First-principles data

vdW-DF2 predicts that AgF8H4Li3 (space group R-3m, #166) has an energy of mixing ΔE_mix (reference states: AgHF2 and LiHF2, both in space group R-3m) of 31.92 meV per atom.
SevenNet-l3i5 (machine-learned potential) predicts that AgF4H2Li (space group P2/m, #10) has an energy of mixing ΔE_mix (reference states: AgHF2 and LiHF2, both in space group R-3m) of 16.84 meV per atom.